DFT results

[r²SCAN] ZnIrCo6Mg3P6 [R-3m]: volumetric mass density = 6.95 g/cm3, E_compound − E_competing phases = 46 meV per atom, atomization energy per atom = 4.22 eV per atom, density of states at the Fermi energy = 0.33 per eV per atom